NbO6SnTi (P-31c), for T = 300 K by r2SCAN+U (remark: metallic, and in good metals electrons carry most of the heat; the lattice part leaves out scattering by electrons, so may be too high) → lattice thermal conductivity 5.2 W/(m K), isotopically pure lattice thermal conductivity 5.2 W/(m K), lattice thermal conductivity in 100 nm grains 3.8 W/(m K), lattice thermal diffusivity 1.9 mm²/s, isochoric heat capacity 2.79 MJ/(m³ K), heat capacity weighted anharmonic linewidth percent of frequency 3.6